According to OFR2, ZrGeSb in P4/nmm, no. 129 (+2% strain along [001], no Poisson relaxation) has a DOS within ~0.2 eV of EF of 0.340 states/eV per atom, an E(ε) − E(0) of 4.617 meV/atom and a uniaxial stress (+ tensile, − compressive) of 3.989 GPa.